{"compound": "BeGeAs2(110) slab", "space_group": "I-42d", "system": "3.8 Å thick layer", "method": "DFT (LDA)", "electron affinity (EA) [eV]": 4.49}
{"compound": "Cu2CdSnSTe3", "space_group": "Cm", "system": "I substituting for Te (site 2 of 2), 1 in 12", "method": "DFT-HSE06", "theoretical largest energy gap near the Fermi level [eV]": 0.348, "theoretical HOMO-LUMO energy gap ΔEHL [eV]": 0.000}
{"compound": "Al2Sn2Si2O11", "space_group": "P-1", "method": "r²SCAN+D3(BJ)", "Sn–neighbour distance averaged over the 4 closest atoms [Å]": 1.935}
{"compound": "TiCo2Al5", "space_group": "P2/m", "method": "EAM (force field)", "average volume per atom [Å^3/atom]": 15.2}
{"compound": "Sc2Mn3Zn2Cd2", "space_group": "Fmm2", "method": "DFT-HSE06", "E_form [eV atom⁻¹]": 0.52}
{"compound": "1T-HfTe2", "space_group": "P-3m1", "system": "Ta_Hf, sublattice concentration 1/9", "method": "HSEsol", "DOS within ~0.4 eV of EF [states/eV per atom]": 0.233}
{"compound": "Fe3Ge", "space_group": "Fm-3m", "system": "(110) surface, 4.0 Å film", "method": "DFT-r2SCAN", "DOS within ~0.2 eV of EF [states/eV per atom]": 0.875, "spin polarization near the Fermi level [%]": -55.61, "largest atomic spin magnetic moment [μB]": 3.002}
{"compound": "Ba3ZrTa2O9", "space_group": "P4/mmm", "system": "neutral Zr_i, 30-atom cell, μi = μi(pure element)", "method": "DFT-r2SCAN", "formation enthalpy [eV]": 7.35}
{"compound": "Co4Cu", "space_group": "P-6m2", "method": "DFT-HSE06", "remark": "doubtful: the cell isn't fully relaxed", "DOS within ~0.4 eV of EF [states/eV per atom]": 0.361, "spin polarization near the Fermi level [%]": -37.63, "largest atomic spin magnetic moment [μB]": 2.171}
{"compound": "TaW2", "space_group": "P63/mmc", "method": "EAM (force field)", "Voigt–Reuss–Hill shear modulus [GPa]": 95.91, "isotropic Young's modulus in the Voigt–Reuss–Hill (VRH) scheme [GPa]": 253.3, "stiffness matrix element C11 [GPa]": 380.9, "stiffness matrix element C12 [GPa]": 165.3, "stiffness matrix element C13 [GPa]": 168.3, "stiffness matrix element C33 [GPa]": 354.4}
{"compound": "InGaTe5", "space_group": "Cmc21", "method": "rev-vdW-DF2", "remark": "doubtful", "directionally averaged hole effective mass (harmonic mean) [m0]": 0.498}
{"compound": "C49 ZrSi2(100) slab", "system": "3.7 Å thick layer", "experiment": "ZrSi2 (Cmcm): work function = 3.95 eV", "method": "DFT-HSE06", "E_vac − EF [eV]": 4.32}